Calculated properties

aqueous Sn(OH)₃-OSn(OH)₃ + H₃PO₄ reaction (Sn–O cleavage, SnO₂ cluster model), 1 supplementary explicit water, [etchant] 1 mol/L, the new group coordinating to the metal as the first step by ωB97M-V/C-PCM//B3LYP-D4 (remark: this method missed its lab check; in ωB97M-V/SMD it lies below a neighboring minimum, so is no barrier from that side; includes the metal's uptake of water; the metal may hold too few waters; forms with a further bridge, which can be much lower, were left out) → Gibbs free energy of the first transition state (Sn-O bond formation) relative to the separated reactants at 25 °C -42.3 kJ/mol, Gibbs free energy of TS3 (Sn-O bond cleavage) relative to the separated reactants at 25 °C -22.3 kJ/mol